r2SCAN predicts that half-Heusler PdMgSb has a ρ_calc of 6.73 g/cm3, a decomposition energy (negative if stable) of -52 meV atom⁻¹, a cohesive energy of 3.45 eV per atom and an electronic DOS g(E_F) of 0.40 per eV per atom.

PBEsol predicts that Y5Si3 in I4/mcm has a ρ_calc of 4.70 g/cm3, a decomposition energy (negative if stable) of 40 meV atom⁻¹ and an electronic DOS g(E_F) of 1.28 per eV per atom. In the lab, Y5Si3 (D8_8, P63/mcm) shows a density of 4.5 g/cm³.

r2SCAN gives monoclinic InAu4Ag4 in C2/m, No. 12 a ρ_calc of 13.82 g/cm3, a decomposition energy (negative if stable) of 35 meV atom⁻¹, a cohesive energy of 3.15 eV per atom and an electronic DOS g(E_F) of 0.27 per eV per atom.

r2SCAN gives tetragonal PtMo in P4/nmm, No. 129 (spin-restricted) a ρ_calc of 15.68 g/cm3, a cohesive energy of 5.86 eV per atom and an electronic DOS g(E_F) of 0.613 per eV per atom. Experiment gives PtMo (phase not stated) a density of 15.7 g/cm³ (approximate).